{"compound": "tetragonal SrZrO3", "space_group": "I4/mcm", "method": "r2SCAN", "net magnetic moment μ [μB/atom]": 0.00}
{"compound": "Mg3O(CN2)2", "space_group": "No. 160", "method": "r2SCAN", "ΔHf [eV atom⁻¹]": -1.09}
{"compound": "BaSO3", "space_group": "P21/m", "method": "r2SCAN+rVV10", "ΔHf [eV atom⁻¹]": -2.42, "experimental value": "formation enthalpy = -282.5 kcal/mol (298 K)"}
{"compound": "AgAl3Te5", "space_group": "No. 1", "system": "non-spin-polarized", "method": "r2SCAN", "ΔHf [eV atom⁻¹]": -0.49}
{"compound": "Li3CdZn2Sb3", "space_group": "No. 44", "method": "HSE06", "calculated Eg (direct) [eV]": 1.38}
{"compound": "NaPd2H2", "space_group": "P-3m1", "system": "temperature: 300", "method": "PET-MAD, anharmonic (SCPH) (on a structure that the potential relaxed and DFT didn't)", "minimum static SCPH frequency in the supercell at room temperature with a machine-learning interatomic potential [cm^-1]": 33, "lowest static phonon frequency among unit-cell-doubling modes at room temperature from SCPH using a machine-learning interatomic potential [cm^-1]": 33, "σ^A(300 K) from SCPH using an ML potential": 0.53, "MLIP-based SCPH lattice vibrational free energy at room temperature [meV per atom]": 34.6, "onset temperature of phonon stability (SCPH, ML potential) [K]": 0.0}
{"compound": "RbAlSb2", "space_group": "No. 8", "method": "r2SCAN+rVV10", "ΔHf [eV atom⁻¹]": -0.39}
{"compound": "Zr5FePt3", "space_group": "P63/mcm", "method": "r2SCAN", "highest magnetic moment on any atom [μB]": 1.75, "saturation magnetisation μ_0M_s [T]": 0.00, "magnitude of the spin polarisation of the Fermi-level density of states [%]": 0.0, "energy by which FM order is favored over the best competing order [meV per magnetic atom]": -13}
{"compound": "Mn4FeCr3F20", "space_group": "No. 2", "method": "r2SCAN+U", "V/N [Å^3/atom]": 12.9}
{"compound": "AgPb3O6", "space_group": "No. 12", "method": "r2SCAN", "net magnetic moment μ [μB/atom]": 0.00}
{"compound": "Hf5SnC3S", "space_group": "R3m", "method": "r2SCAN", "V/N [Å^3/atom]": 15.4}
{"compound": "Rb2HgO2", "space_group": "No. 139", "method": "r2SCAN", "D_calc [g/cm^3]": 5.50, "decomposition energy (negative if stable) [meV per atom]": -249, "atomisation energy per atom [eV atom⁻¹]": 2.68}